Computed values

With GGA-PBEsol, we obtain for InCo₄NiSe₈ [#216] a Hill-averaged Poisson ratio of 0.379, a polycrystalline longitudinal sound velocity of 4.518 km/s, an isotropic aggregate VS of 1.992 km/s and a Debye characteristic temperature from elastic data of 255.2 K.
Calculations on Be4OsGe [F-43m] (on the lattice of Be4FeGe) with optPBE-vdW yield a Hill-averaged Poisson ratio of 0.337, a polycrystalline longitudinal sound velocity of 6.296 km/s, an isotropic aggregate VS of 3.125 km/s and a Debye characteristic temperature from elastic data of 501.0 K.
With GGA-PBEsol, we obtain for Hf₄Mn₂Fe₃Co₃ [#166] a Hill-averaged Poisson ratio of 0.294, a polycrystalline longitudinal sound velocity of 5.048 km/s, an isotropic aggregate VS of 2.728 km/s and a Debye characteristic temperature from elastic data of 381.9 K.
With GGA-PBEsol, we obtain for Y2Zr2S7 [Fd-3m] a Hill-averaged Poisson ratio of 0.353, a polycrystalline longitudinal sound velocity of 5.545 km/s, an isotropic aggregate VS of 2.641 km/s and a Debye characteristic temperature from elastic data of 312.0 K.
Calculations on LaLi₅ [#216] with r²SCAN yield a Hill-averaged Poisson ratio of 0.281, a polycrystalline longitudinal sound velocity of 3.759 km/s, an isotropic aggregate VS of 2.075 km/s and a Debye characteristic temperature from elastic data of 239.8 K.
Calculations on CrMo₃ [#225] (external pressure of 5 GPa) with GGA-PBEsol yield a Hill-averaged Poisson ratio of 0.307, a polycrystalline longitudinal sound velocity of 6.864 km/s, an isotropic aggregate VS of 3.623 km/s and a Debye characteristic temperature from elastic data of 499.2 K.
With r²SCAN, we obtain for BaAlO₃ [#221] (lattice parameters set to BaInO₃ values) a Hill-averaged Poisson ratio of 0.245, a polycrystalline longitudinal sound velocity of 4.324 km/s, an isotropic aggregate VS of 2.511 km/s and a Debye characteristic temperature from elastic data of 335.9 K.
With r²SCAN, we obtain for Cs₂NaCrF₆ [#225] a Hill-averaged Poisson ratio of 0.289, a polycrystalline longitudinal sound velocity of 3.930 km/s, an isotropic aggregate VS of 2.140 km/s and a Debye characteristic temperature from elastic data of 279.9 K.
With GGA-PBEsol, we obtain for La6LuSe8 [Fm-3m] a Hill-averaged Poisson ratio of 0.277, a polycrystalline longitudinal sound velocity of 4.210 km/s, an isotropic aggregate VS of 2.338 km/s and a Debye characteristic temperature from elastic data of 253.8 K.
Calculations on CsNa2As [Fm-3m] with GGA-PBEsol (remark: doubtful) yield a Hill-averaged Poisson ratio of 0.411.
With r²SCAN, we obtain for CaYCu₄ [#216] a Hill-averaged Poisson ratio of 0.325, a polycrystalline longitudinal sound velocity of 4.464 km/s, an isotropic aggregate VS of 2.275 km/s and a Debye characteristic temperature from elastic data of 295.2 K.
Calculations on Rb₂NbBr₆ [#225] with AM05 yield a Hill-averaged Poisson ratio of 0.277, a polycrystalline longitudinal sound velocity of 2.061 km/s, an isotropic aggregate VS of 1.145 km/s and a Debye characteristic temperature from elastic data of 117.7 K.
With GGA-PBEsol, we obtain for Cr₆AlP [#200] a Hill-averaged Poisson ratio of 0.246, a polycrystalline longitudinal sound velocity of 8.179 km/s, an isotropic aggregate VS of 4.745 km/s and a Debye characteristic temperature from elastic data of 700.6 K.
Calculations on Ba4AsTe3 [Pm-3m] (on the lattice of Ba4AsSe3) with r²SCAN yield a Hill-averaged Poisson ratio of 0.348.
Calculations on KTaO3 [Pm-3m] (started as Pm-3m) with GGA-PBEsol yield a Hill-averaged Poisson ratio of 0.239, a polycrystalline longitudinal sound velocity of 7.325 km/s, an isotropic aggregate VS of 4.290 km/s and a Debye characteristic temperature from elastic data of 607.0 K. Experiment gives KTaO3 (Pm-3m) a Poisson's ratio of 0.27 and a Debye temperature of 311 K (single crystal).
Calculations on Pt₄In₃Al [#139] with PET-OMAD-S (machine-learned potential) yield a Hill-averaged Poisson ratio of 0.402, a polycrystalline longitudinal sound velocity of 3.736 km/s, an isotropic aggregate VS of 1.513 km/s and a Debye characteristic temperature from elastic data of 199.4 K.